1. FeP3 (P-1, No. 2): r²SCAN + SOC (remark: The undoped crystal's own electrons and holes change the coefficient by 10 μV/K or more up to 10¹⁸ per cm³ at 600 K and up to 10¹⁹ at 900 K, and the second set's often at heavier doping and lower temperature too. Those values, of which some even have their sign reversed, hang on the gap, and on giving electrons and holes the same relaxation time. r2SCAN usually makes a gap too narrow) σ/τ (undoped, 600 K) 0.0017 ×10¹⁸ per Ω m s, σ/τ (undoped, 900 K) 0.048 ×10¹⁸ per Ω m s
2. PtBe5 (F-43m): r²SCAN + SOC (remark: The undoped crystal's own electrons and holes change the coefficient by 10 μV/K or more up to 10¹⁹ per cm³ at 300 K, up to 10²⁰ at 600 K and up to 10²⁰ at 900 K, and the second set's often at heavier doping and lower temperature too. Those values hang on the gap, and on giving electrons and holes the same relaxation time. HSE06 gives these bands a gap of 0.31 eV) σ/τ (undoped, 300 K) 1.1 ×10¹⁸ per Ω m s, σ/τ (undoped, 600 K) 7.9 ×10¹⁸ per Ω m s, σ/τ (undoped, 900 K) 19 ×10¹⁸ per Ω m s
3. Cd4Te3S (Pmm2): HSE06 + SOC σ/τ (undoped, 600 K) 4e-05 ×10¹⁸ per Ω m s, σ/τ (undoped, 900 K) 0.0032 ×10¹⁸ per Ω m s
4. As2Se3 (R-3m): HSE06 + SOC conductivity-to-relaxation-time ratio (undoped, a direction, 600 K) 0.0081 ×10¹⁸ per Ω m s, conductivity-to-relaxation-time ratio (undoped, a direction, 900 K) 0.18 ×10¹⁸ per Ω m s, intrinsic electrical conductivity in the c direction divided by the relaxation time at 600 K 0.0031 ×10¹⁸ per Ω m s, intrinsic electrical conductivity in the c direction divided by the relaxation time at 900 K 0.069 ×10¹⁸ per Ω m s